First-principles data

| Formula | Functional | Remark | Segregation energy from the Cu lattice interior, most stable bulk site as reference (negative = stable segregation) [eV] |
|---|---|---|---|
| Ag diffusion along the Σ17 (410)[001] symmetric tilt grain boundary in fcc Cu | RPBE | the same calculation in r2SCAN missed its lab check | -0.73 |